When ZnScGe<sub>2</sub> (space group I4/mmm, no. 139) is calculated with r2SCAN meta-GGA, the mean interband ε2 from 800 to 2500 nm is 44.

When Pd14GaGe (space group Amm2) is calculated with r2SCAN meta-GGA, the field gradient Vzz (Ga) is -5.02 ×10²¹ V/m², the field gradient's asymmetry (Ga) is 0.25, the quadrupole coupling size (Ga) is 20.8 MHz, the highest NQR line (Ga) is 10.5 MHz, the field gradient Vzz (Ge) is -6.20 ×10²¹ V/m² and the field gradient's asymmetry (Ge) is 0.07.